4H-SiC, pair made of substitutional Sc on the Si site and a native C interstitial (Sc_Si–C_i), 4H polytype, charge 0, Cs symmetry; PBEsol at r2SCAN's lattice; C–C bond length at the defect: 1.312 Å